Calculated properties

Formula & Method & Ta-S distance to the leaving ligand in the reactant [Å] & Total Wiberg-Mayer bond order to the leaving ligand & Relaxed force constant of the bond that breaks [N/m] & Bader charge on the leaving ligand in the reactant [e] & Electronic dissociation energy to unrelaxed fragments [kJ/mol] \\
\hline
gas-phase reaction TaF5(SMe2) → TaF5 + Me2S & PBE0-D3(BJ) & 2.716 & 0.39 & 79 & 0.17 & 138 \\